DFT results

crystal & space group & case & theory & remark & defect formation enthalpy ΔH_f [eV] \\
\hline
CsSc₃Cu₂Te₆ & C2/m, no. 12 & neutral Te vacancy (V_{Te}) (next to 4 Sc), 36-atom cell, from the pure elements & DFT-HSE06 & doubtful: it includes the strain energy of another functional's geometry & 3.91 \\
Ga₄Al₃Sb₇ & R3, no. 146 & neutral Ga vacancy (V_{Ga}) (site 1 of 2), 28-atom cell, from the pure elements & DFT (LDA) & doubtful: it includes the strain energy of another functional's geometry & 2.58 \\
RuRh2Pt6 & C2/m & neutral Pt vacancy (next to 6 Pt, 5 Rh and 1 Ru), 36-atom cell, from the pure elements & DFT-r2SCAN & - & 1.09 \\
Ca₄SmB₃O₁₀ & Cm, no. 8 & neutral B vacancy (V_{B}) (site 1 of 2), 36-atom cell, from the pure elements & DFT-PBEsol & - & 8.36 \\